Simulation summary

Calculations on a Zn atom (with a share of the trapped electrons; neighbours O at 1.97, 1.98 and 2.06 Å; nearest metal In at 2.60 Å; 1.74 Å from the defect) at an O vacancy (charge 0; the missing O was bonded to 1 In and 2 Zn; nearest metals In at 1.3 Å, Zn at 1.7 Å, Zn at 2.7 Å, Zn at 2.8 Å and Zn at 3.2 Å) in amorphous 5:1:6 indium-gallium-zinc oxide with LAK ΔSCF on r²SCAN geometries (remark: not checked against measurements; a learned potential made the glass; includes a lasting rearrangement of the glass) yield a Zn 2p XPS binding energy shift vs. the mean over Zn atoms in the defect-free film of 0.11 eV.
Calculations on a Zn atom (neighbours O at 1.95, 2.00, 2.14 and 2.19 Å; H at 1.65 Å; nearest metal Zn at 2.79 Å; 1.65 Å from the defect) at interstitial H (charge -1; as H on metal; nearest metals Zn at 1.7 Å, Zn at 1.8 Å, Zn at 2.4 Å, Zn at 3.0 Å and Zn at 3.3 Å) in non-crystalline In-Zn oxide of metal composition In:Zn = 1:3 with HSE06 ΔSCF on r²SCAN geometries (remark: not checked against measurements; a learned potential made the glass; it may ionize in a larger cell; usually not the lowest form at this charge; without the cell's charged background, about 0.2 eV higher per unit of positive charge) yield a Zn 2p XPS binding energy shift vs. the mean over Zn atoms in the defect-free film of -0.79 eV.
Calculations on a Zn atom (neighbours O at 1.91, 1.98, 2.00 and 2.04 Å; nearest metal Ga at 3.11 Å; 2.27 Å from the defect) at interstitial H (charge +1; as a hydroxyl; nearest metals Zn at 2.3 Å, Ga at 2.3 Å, Zn at 2.4 Å, Ga at 2.6 Å and Ga at 2.6 Å) in non-crystalline Ga-Zn oxide of metal composition Ga:Zn = 1:1 with r²SCAN ΔSCF (remark: not checked against measurements; a learned potential made the glass; without the cell's charged background, about 0.2 eV higher per unit of positive charge) yield a Zn 2p XPS binding energy shift vs. the mean over Zn atoms in the defect-free film of 0.11 eV.